First-principles data

| crystal | case | method | remark | segregation energy from the same defect in bulk CoAl (negative if bound) [eV] |
|---|---|---|---|---|
| diffusion of the Al vacancy along the coincidence interface of CoAl(110) with Si-terminated 3C-SiC(111) | 8:11 coincidence cell, rotation angle 12.4°, SiC strained by 3.1% and -3.3% | GGA-PBEsol | the same calculation in r2SCAN missed its lab check; an idealized interface; not relaxed in its magnetic state; the interface was relaxed in a higher electronic state | -0.98 |